[r²SCAN+rVV10] SO2 (Aea2): mean Bader charge (S) = 2.51 e, mean Bader charge (O) = -1.25 e
[r2SCAN] Ba6Rh2PtAu (R3): electrons per atom (filled shells, Au 5d) = 9.9, band centre from the Fermi level (filled shells, Au 5d) = -4.67 eV